Simulation summary

Q: What does ωB97X-D3(BJ) give for the transition state of the gas-phase ligand exchange ZrCl4 + BBr3 → ZrBrCl3 + BBr2Cl (singlet path, step 2 of 2)?
A: The r_Zr–Cl (bond cleaved in the reaction) is 3.72 Å, the Mayer bond index of the Zr-Cl bond that the reaction cleaves is 0.06, the r_B–Br (bond cleaved in the reaction) is 2.11 Å, the Mayer bond index of the B-Br bond that the reaction cleaves is 0.78, the Zr–Br distance (bond formed in the reaction) is 2.69 Å and the Mayer bond order of the Zr–Br bond formed in the reaction is 0.64.

Task: estimate the ωB97X-D3(BJ) result for the gas-phase protolysis Zr(NH2)Cl3 + NH3 → Zr(NH2)2Cl2 + HCl.
Answer: r(Zr–Cl) of the reacting bond in the first reactant 2.34 Å, Mayer bond order of the first reactant's reacting zirconium–chlorine bond 1.06, q(Zr) (Hirshfeld, reactant 1) 0.68 e, d(H–N) of the reacting bond in the second reactant 1.01 Å and Mayer bond order of the second reactant's reacting hydrogen–nitrogen bond 1.00

Q: What does ωB97X-D3(BJ) give for the first-order saddle point on the gas-phase ligand-exchange pathway from ZrCl4 + GeH4 to ZrHCl3 + GeH3Cl (singlet path)?
A: The interatomic distance R(Zr-Cl) of the cleaving bond is 2.58 Å, the Mayer bond order for the Zr-Cl bond being cleaved is 0.54, the interatomic distance R(Ge-H) of the cleaving bond is 1.86 Å, the Mayer bond order for the Ge-H bond being cleaved is 0.35, the forming Zr–H bond length is 1.91 Å and the Mayer bond order between the bond-forming Zr and H atoms is 0.55.